Calculated properties

| compound | space group | functional | result |
|---|---|---|---|
| hexagonal Sn3PdIr2Sc3 | P-62m, no. 189 | r²SCAN | mean Sc Bader volume 10.8 Å³; mean Ir Bader volume 26.0 Å³; mean Pd Bader volume 20.3 Å³; mean Sn Bader volume 21.3 Å³ |
| Cs4AgI2Cl | P2/m | r2SCAN+rVV10 | mean Cs Bader volume 42.4 Å³; mean Ag Bader volume 54.2 Å³; mean I Bader volume 63.5 Å³; mean Cl Bader volume 42.7 Å³ |